Co_3/TiN(111) with 1 ML O in the next-layer N sites and H bonded to 1/3 of the O, lowest flat-lying form by r2SCAN+rVV10 (remark: an idealized termination) → shortest Co-Co distance within the cluster 2.16 Å, shortest distance to a surface O atom 1.89 Å, net Bader charge on the cluster 0.92 e, net Hirshfeld spin moment on the cluster 6.2 μB, adhesion energy against the free cluster frozen in this shape (positive if bound) 2.85 eV
Co2 cluster adsorbed on clean IrO2(110), lowest heaped or upright form by r2SCAN+rVV10 (remark: the thin slab distorts) → shortest Co-Co distance within the cluster 2.17 Å, shortest distance to a surface O atom 1.88 Å, net Bader charge on the cluster 1.01 e, net Hirshfeld spin moment on the cluster 5.3 μB, adhesion energy against the free cluster frozen in this shape (positive if bound) 3.86 eV
4-atom Co cluster on bare CoSi2(111), ending in a Si-Co-Si trilayer, lowest flat-lying form by r2SCAN+rVV10 (remark: the flat form isn't level) → shortest Co-Co distance within the cluster 2.41 Å, shortest distance to a surface Si atom 2.24 Å, net Bader charge on the cluster -0.47 e, net Hirshfeld spin moment on the cluster 6.1 μB, adhesion energy against the free cluster frozen in this shape (positive if bound) 14.70 eV